Computed values

transition-state theory on HSE06-D3(BJ)//r²SCAN+rVV10 gives the etch step (*O)3SiF + CF2(g) → (*O)2SiF-CF2-*O (CF2 inserting into the Si-O back bond) on OH-terminated SiO2(101) (α-cristobalite, single silanols, 4.9 OH nm⁻²) (1.63 nm² cell) (remark: r2SCAN+rVV10 missed its lab check on barriers) a log10 reaction rate (s⁻¹ per free site, from gas, 1 Torr, 25 °C) of -7.5, a log10 reaction rate (s⁻¹ per free site, from gas, 1 Torr, 250 °C) of -3.9, a log10 reaction rate (s⁻¹ per free site, from gas, 1 Torr, 600 °C) of -1.8, a log10 of the rate constant in s⁻¹ for passage from the adsorbed state through the TS at 25 °C of -2.7, a log10 of the rate constant in s⁻¹ for passage from the adsorbed state through the TS at 250 °C of 3.3 and a log10 of the rate constant in s⁻¹ for passage from the adsorbed state through the TS at 600 °C of 6.4.